Simulation summary

Q: What does r2SCAN+rVV10 give for Lu(10-11)/NbRuSb(110)?
A: The shortest film–substrate distance is 2.73 angstrom and the potential step due to the interface dipole is -0.52 eV.

Task: estimate the r2SCAN+rVV10 with HSE06 band edges result for an AuSn4(110)/hexagonal CdSe(10-10) Schottky contact (remark: this method failed a lab check: a barrier's change between two metals on one substrate).
Answer: barrier height ΦBn 0.17 eV and barrier height ΦBp 1.29 eV

Q: What does r2SCAN with HSE06 band edges give for a RuAl contact on α-Ga2O3(0001) (remark: this method failed its lab check)?
A: The barrier height ΦBn is 0.43 eV and the barrier height ΦBp is 4.20 eV.

Q: What does r2SCAN+rVV10 with HSE06 band edges give for a CrSb(10-10)/BeO(10-10) Schottky contact (remark: this method failed a lab check: a barrier's change between two metals on one substrate)?
A: The barrier height ΦBn is 6.27 eV and the barrier height ΦBp is 3.32 eV.

Task: estimate the r2SCAN result for Pt_Ti at the TiSi(111)/Si(001) interface (areal density 1.12 × 10¹⁴ cm⁻²) (remark: another sort of site lies lower; a nearly equal site gives another shift; an idealized interface; this method failed its lab check).
Answer: ΔE vs. main interface site (Si site, Si interior) 1.37 eV, site energy w.r.t. the main interface site (substitutional, 1st Si atomic layer) -0.96 eV, solute energy relative to the main interface site (substituted for Ti, second atomic layer on the TiSi side) 0.00 eV, E_rel (replacing Ti, TiSi atomic layer 3, ref. main interface site) 1.05 eV and ΔE (substituting for Ti in bulk TiSi, relative to the main interface site) 1.11 eV

Q: What does r2SCAN+rVV10 give for BaSe(100)/ZnSb2O6(100)?
A: The work of separation is 0.93 J/m2, the shortest film–substrate distance is 2.49 angstrom and the potential step due to the interface dipole is -2.55 eV.

Q: What does r2SCAN+rVV10 give for WN(0001)/trigonal SiO2(01-11) (remark: this method failed a lab check: work of separation)?
A: The work of separation is 2.01 J/m2.

Task: estimate the r2SCAN+rVV10 result for NbSb2(001)/CuAl(11-2).
Answer: work of separation 2.60 J/m2, shortest film–substrate distance 2.55 angstrom and contact potential difference Φ(NbSb2) − Φ(CuAl) -0.62 eV